Calculated properties

1. Ti4Fe in I4/m, at 6 GPa: DFT-r2SCAN lattice parameter a 7.046 Å, c 2.963 Å, density ρ 5.585 g/cc, mean distance to the closest neighbouring atom 2.524 Å, shortest Ti–X distance (X in the first shell) 2.524 Å, distance from titanium to the furthest atom in its first coordination sphere 2.963 Å
2. Na2CdTiO4 in I-4: DFT-r2SCAN lattice parameter a 5.097 Å, c 9.226 Å, density ρ 3.745 g/cc, mean distance to the closest neighbouring atom 1.990 Å, mean bond length at the Na site for 4-fold coordination 2.308 Å